Computed values

Crystal	Symmetry	Case	Method	Remark	Result	experiment
CaFeMoSb2(PO4)6	R3	-	r²SCAN+U	-	computed smallest direct gap 1.27 eV	-
trigonal lithium lanthanum cobalt hydride Li<sub>2</sub>LaCoH<sub>8</sub>	P-3m1, No. 164	-	r2SCAN meta-GGA	-	E<sub>form</sub> -0.49 eV/atom	-
triclinic barium strontium vanadium oxide Ba<sub>6</sub>Sr<sub>4</sub>V<sub>6</sub>O<sub>25</sub>	P1, No. 1	-	r2SCAN meta-GGA	-	B<sub>0</sub> 49 GPa	-
hexagonal lithium borocarbide(11-20) surface	P6<sub>3</sub>/mmc, No. 194	-	r²SCAN+rVV10	about 0.9 eV more on a face of like energy	E<sub>vac</sub> − E<sub>VBM</sub> (semilocal DFT) 3.90 eV; depth of the conduction band minimum below the vacuum level in semilocal DFT 2.83 eV	-
orthorhombic indium(III) arsenide	Pnnm, No. 58	-	r²SCAN+rVV10	-	computed smallest direct gap 0.49 eV	InAs (cubic, F-43m): band gap 0.36 eV (300 K)
hexagonal Y-Fe-Co compound YFe<sub>3</sub>Co<sub>2</sub>	P6/mmm, No. 191	elements: metals	r2SCAN meta-GGA	-	formation energy E<sub>f</sub> of the most favorable swap defect between two different elements -0.03 eV	-
Sr3GaN3	P63/m	(0001) surface	the study of adsorption in HSE06+D4 (starting from r²SCAN+rVV10's structures)	-	energy of adsorption of sulfur from D4-corrected HSE06 -1.20 eV	-
antiperovskite La<sub>3</sub>InO(100) surface	Pm-3m, No. 221	-	r2SCAN meta-GGA	-	r2SCAN energy change on adsorption of N<sub>2</sub> without dissociation -2.67 eV	-